Simulation summary

compound	symmetry	case	theory	first-shell C bond distance (max.) [Å]	relative volume change [%]
C2H6Se6	P21/c	at 2 GPa	r2SCAN+D3(BJ)	1.442	-14.28
C10F8	P21/c	at 0.5 GPa	r2SCAN+D3(BJ)	1.435	-4.242